LDA on r2SCAN+rVV10 geometries run on a free-standing (100) film of 6 cation layers cut from brookite (Pbca) TiO2, indexed on a 9.2 × 5.4 × 5.1 Å cell, with 3 H2O taken up on each face per 28 Å² cell (remark: not checked against measurements; these methods wrongly put other TiO2 phases below rutile) finished: E − E(bulk P42/mnm rutile + free H2O) at 0 K = -355.3 meV per cation, energy of the parent bulk crystal relative to bulk rutile (P42/mnm) = -31.7 meV per cation